In3Ga5As8 (R3m), R3m order with 12% unlike pairs by HSE06 (remark: doubtful: it includes the strain energy of another functional's geometry) → E − E(R3m order, 38% unlike pairs) -0.997 meV/atom
rhombohedral Ga5Al3As8 (R3m, #160), R3m configuration, 12% heteroatomic pairs by GFN1-xTB (tight binding) (remark: doubtful: it includes the strain energy of another functional's geometry) → E − E(R3m order, 38% unlike pairs) 12.78 meV/atom